transition-state theory on r²SCAN+rVV10 (no better than guessing on published processes) run on uncovered W(110) compared with a SiOCH surrogate, methylated amorphous SiO2 carrying 2.8 Si-bound CH3 and 1.4 OH per nm², initial uptake of bis(ethylcyclopentadienyl)ruthenium after the inhibitor (dimethylamino)trimethylsilane (100 Pa; a layer with a one-molecule gap in each cell wherever it stays, which leaves SiOCH with none), precursor at 10 Pa (remark: this method missed its lab check on sticking probabilities; first steps on ideal surfaces, not a film's selectivity; one patch of a glass that a learned potential made; the slab may have a lower form; this approach missed its lab check on selectivity; uptake on SiOCH may be too high; uptake on W(110) may be too high) finished: log10 of the uptake rate on W(110) over that on SiOCH (250 °C) = 18.6, log10 of the uptake rate on W(110) over that on SiOCH (350 °C) = 15.6